First-principles data

formula & symmetry & case & functional & remark & result \\
\hline
C & Fd-3m & Mo_{i} & r2SCAN & - & Bader charge of the Mo atom in charge state +1 1.45 e; Bader charge of the Mo atom in charge state 0 1.34 e; Bader charge of the Mo atom in charge state -1 1.27 e \\
Mo(110) + adatom & - & added Mo atom (originally bonded to 4 Mo) carrying 2 acac, lateral cell area of 1.75 nm² & r2SCAN+rVV10 & a state may be metastable & Bader charge of the Mo atom 1.22 e; summed ligand Bader charge -3.66 e; outward displacement of the Mo atom 0.19 angstrom; number of unbroken bonds between the Mo atom and the surface 0.0 \\